Computed values

1. triclinic NaO$_{14}$P$_{4}$Rh$_{2}$ (space group P$\bar{1}$): r2SCAN meta-GGA number of 4d electrons per rhodium atom in filled states 7.1, Rh 4d-band center vs. E$_{F}$ (occupied states) -2.73 eV, number of 3p electrons per phosphorus atom in filled states 1.1, P 3p-band center vs. E$_{F}$ (occupied states) -6.69 eV, number of 2p electrons per oxygen atom in filled states 5.0, O 2p-band center vs. E$_{F}$ (occupied states) -4.39 eV
2. monoclinic Ge$_{4}$PtRh$_{3}$ (space group Pm): r2SCAN meta-GGA number of 4p electrons per germanium atom in filled states 2.6, Ge 4p-band center vs. E$_{F}$ (occupied states) -3.87 eV
3. monoclinic La$_{3}$Mg$_{2}$Sb$_{6}$ (space group C2/m): r2SCAN+rVV10 number of 5d electrons per lanthanum atom in filled states 2.1, number of 4f electrons per lanthanum atom in filled states 0.2, La 4f-band center vs. E$_{F}$ (occupied states) -1.67 eV, number of 5s electrons per antimony atom in filled states 1.6, Sb 5s-band center vs. E$_{F}$ (occupied states) -9.28 eV, number of 5p electrons per antimony atom in filled states 3.8
4. LaSc4Al5 (space group P4/mmm): r2SCAN meta-GGA number of 3p electrons per aluminum atom in filled states 2.3, Al 3p-band center vs. E$_{F}$ (occupied states) -2.50 eV
5. hexagonal BiCaLi (space group P$\bar{6}$2m): r2SCAN+rVV10 number of 6s electrons per bismuth atom in filled states 1.8, occupied Bi 6s band centre relative to the VBM -10.29 eV, number of 6p electrons per bismuth atom in filled states 4.9, occupied Bi 6p band centre relative to the VBM -1.73 eV
6. La3AsS5Br2 (space group Cc): r2SCAN+rVV10 number of 5d electrons per lanthanum atom in filled states 1.7, number of 4f electrons per lanthanum atom in filled states 0.2, occupied La 4f band centre relative to the VBM -1.33 eV, number of 4s electrons per arsenic atom in filled states 1.7, occupied As 4s band centre relative to the VBM -10.28 eV, number of 4p electrons per arsenic atom in filled states 2.7
7. orthorhombic Ba$_{3}$InSr (space group Pmma): r2SCAN meta-GGA number of 5p electrons per barium atom in filled states 6.0, Ba 5p-band center vs. E$_{F}$ (occupied states) -14.54 eV, number of 5s electrons per indium atom in filled states 1.8, In 5s-band center vs. E$_{F}$ (occupied states) -4.94 eV, number of 5p electrons per indium atom in filled states 3.2, In 5p-band center vs. E$_{F}$ (occupied states) -0.84 eV
8. La6CoRh2Ir (space group R3): r2SCAN meta-GGA number of 5d electrons per lanthanum atom in filled states 2.1, La 5d-band center vs. E$_{F}$ (occupied states) -1.99 eV, number of 4f electrons per lanthanum atom in filled states 0.2, La 4f-band center vs. E$_{F}$ (occupied states) -1.87 eV, number of 3d electrons per cobalt atom in filled states 8.0, Co 3d-band center vs. E$_{F}$ (occupied states) -1.32 eV
9. triclinic F$_{12}$MnP$_{2}$ (space group P$\bar{1}$): r2SCAN+U+rVV10 number of 3d electrons per manganese atom in filled states 5.1, occupied Mn 3d band centre relative to the VBM -1.23 eV, number of 3p electrons per phosphorus atom in filled states 0.8, occupied P 3p band centre relative to the VBM -6.96 eV, number of 2p electrons per fluorine atom in filled states 5.6, occupied F 2p band centre relative to the VBM -3.80 eV
10. monoclinic F$_{6}$K$_{2}$O$_{4}$SSb$_{2}$ (space group P2$_{1}$/c): r2SCAN meta-GGA number of 3p electrons per potassium atom in filled states 6.0, occupied K 3p band centre relative to the VBM -11.07 eV, number of 5s electrons per antimony atom in filled states 1.6, occupied Sb 5s band centre relative to the VBM -5.37 eV, number of 5p electrons per antimony atom in filled states 1.2, occupied Sb 5p band centre relative to the VBM -3.93 eV
11. Li6Sn4O11 (space group P-1): r2SCAN meta-GGA number of 5s electrons per tin atom in filled states 0.6, occupied Sn 5s band centre relative to the VBM -6.00 eV, number of 5p electrons per tin atom in filled states 0.9, occupied Sn 5p band centre relative to the VBM -3.46 eV, number of 2p electrons per oxygen atom in filled states 5.1, occupied O 2p band centre relative to the VBM -1.86 eV
12. monoclinic C$_{17}$H$_{19}$NO$_{2}$ (space group Cc): r2SCAN+rVV10 number of 2p electrons per nitrogen atom in filled states 3.5, occupied N 2p band centre relative to the VBM -4.35 eV
13. triclinic C$_{4}$H$_{6}$N$_{4}$O$_{4}$ (space group P$\bar{1}$): r2SCAN+rVV10 number of 2p electrons per nitrogen atom in filled states 3.3, occupied N 2p band centre relative to the VBM -6.50 eV
14. triclinic MnO$_{8}$P$_{2}$SrZn (space group P$\bar{1}$): r2SCAN+U number of 2p electrons per oxygen atom in filled states 5.1, occupied O 2p band centre relative to the VBM -3.74 eV
15. CaPo (space group Fm-3m): r2SCAN+rVV10 number of 6p electrons per polonium atom in filled states 5.4, occupied Po 6p band centre relative to the VBM -1.74 eV
16. hexagonal CoSc$_{8}$Zn$_{3}$ (space group P6$_{3}$mc): r2SCAN meta-GGA number of 3d electrons per scandium atom in filled states 2.0, Sc 3d-band center vs. E$_{F}$ (occupied states) -1.13 eV, number of 3d electrons per cobalt atom in filled states 8.0, Co 3d-band center vs. E$_{F}$ (occupied states) -1.69 eV, number of 3d electrons per zinc atom in filled states 9.9, Zn 3d-band center vs. E$_{F}$ (occupied states) -7.00 eV